formula; space group; method; birefringence; refractive index
K4Ba2Bi2O; I4/mmm; r2SCAN, of the electrons alone, at long wavelengths; 0.156; 2.669
Mg3P2; R-3c; r2SCAN, of the electrons alone, at long wavelengths; 0.033; 2.713
Pb2PoSe; R-3m; r2SCAN, of the electrons alone, at long wavelengths; 0.135; 4.957
Ti2O3(TeO3); P21; r2SCAN, of the electrons alone, at long wavelengths; 0.083; 2.381
LaCuS2; P21/c; r2SCAN, of the electrons alone, at long wavelengths; 0.139; 2.883
LiYP2S6; P-31c; r2SCAN, of the electrons alone, at long wavelengths; 0.336; 2.207
AgPbBiSe3; P3m1; r2SCAN, of the electrons alone, at long wavelengths; 0.272; 4.311
Ba(N3)Cl; P21/m; r2SCAN, of the electrons alone, at long wavelengths; 0.333; 1.769
CsCl2F7; C2/m; HSE06, of the electrons alone, at long wavelengths; 0.281; 1.410
alpha-Mg3Sb2; -; r2SCAN, of the electrons alone, at long wavelengths; 0.216; 3.355
BaAc2Te4; I-42d; r2SCAN, of the electrons alone, at long wavelengths; 0.033; 2.848
ZrCl4; I41/amd; r2SCAN, of the electrons alone, at long wavelengths; 0.178; 2.145